DFT results

r2SCAN run on Rb2CdGe (space group Cmcm, #63), tin on the germanium site, 1-in-8 replacement finished: a = 11.06 angstrom, cell length b = 8.408 angstrom, lattice constant c = 6.529 angstrom, mean dopant–neighbour distance over the 2 closest atoms = 2.759 angstrom, lattice volume change on a per-atom basis = 1.621 %
HISS run on Ta3WMo2 (space group P4/mmm), (110) surface, 9.0 Å film finished: average DOS within approximately ±0.2 eV of the Fermi level = 0.609 states/eV per atom